gaseous WCl2Br3, name: tribromodichlorotungsten
functional: ωB97X-D3(BJ)
min ∠Br-W-Cl: 88 degrees
maximum Br–W–Cl valence angle: 175 degrees
Cl-W-Cl bond angle: 93 degrees